Calculated properties

## RbLuF4 [P-3m1]
hybrid DFT (HSE06) results
net magnetic moment: 0.00 μB per atom

## monoclinic Ca2Ir2Li [C2/c]
DFT (r2SCAN) results
density: 7.66 g/cm³
cohesive energy: 4.33 eV/atom
states at Fermi level: 0.432 per eV per atom

## rhombohedral CaFe2O4 [R-3]
r2SCAN+U results
density: 3.42 g/cm³
energy above competing phases: 58 meV/atom
measured: CaFe2O4 (Pnma): density = 4.68 g/cm³

## TlBiO2 [P21/m]
r2SCAN+rVV10 results
shear modulus: 20 GPa
Young's modulus: 48 GPa

## hexagonal ScTe [P6_3/mmc], without spin polarization
DFT (r2SCAN) results
bulk modulus: 67 GPa

## LaMg3As3 [R3m]
r2SCAN with spin-orbit coupling results
spin splitting at the valence edge in r2SCAN: 10 meV
Rashba coefficient of the valence edge in r2SCAN: 0.17 eV Å
share of the valence edge's spins on one axis in r2SCAN: 50 %
overall share of the valence edge's spins on one axis in r2SCAN: 50 %
spin splitting at the conduction edge in r2SCAN: 0.000 meV

## cubic CaCs2F6Mo [Fm-3m]
DFT (r2SCAN) results
formation energy: -2.96 eV per atom

## monoclinic Ba2O9V3 [P2_1], species: O2
r2SCAN+rVV10 results
energy to give off O2: 4.75 eV per molecule
mass that the first step gives off as O2: 2.0 %